Calculated properties

We ran r²SCAN+rVV10 on Bi₂Pd in #139 and found that its electronic DOS in a window of about ±0.2 eV centered on the Fermi energy is 0.413 states/eV per atom and its average vF is 8.680 10⁵ m/s.
We ran MS2 on SnGeSi₆ in #8 (Cm order with 67% unlike pairs) (remark: doubtful: it includes the strain energy of another functional's geometry) and found that its E_form is 0.11 eV per atom.
When Cr₂CoPb in #225 is calculated with SevenNet-l3i5 (machine-learned potential), the E_form is 0.61 eV per atom.
When YScAlN₃ in #13 (at 15 GPa) is calculated with DFT (PBEsol) (remark: doubtful: the gap is so narrow that the bands may be crossed or inverted), the computed min. direct gap is 0.088 eV.